Simulation summary

According to r²SCAN, ThB4 in P4/mbm has a phonon-limited resistivity at 300 K along the best direction in r2SCAN of 6.32 μΩ cm, a ratio of the highest to the lowest resistivity by direction in r2SCAN of 2.12, a phonon-limited resistivity at 77 K by Ziman's formula of 0.74 μΩ cm, a rise of the phonon-limited resistivity with temperature at 300 K in r2SCAN of 0.541 % per K, a Drude lifetime of the electrons at 300 K in r2SCAN of 20.8 fs and a plasma energy in r2SCAN of 4.91 eV.
According to HSE, Mg3As2I12 in P2/m, No. 10 has a volume of 40.0 Å³ per atom.
At the r²SCAN level, a (110) slab of ErHg in Pm-3m, No. 221 shows a work function of 3.72 eV.
According to r²SCAN, rock-salt SnS has a bulk modulus of 58 GPa. When SnS (gamma) is measured, the bulk modulus is 86 GPa.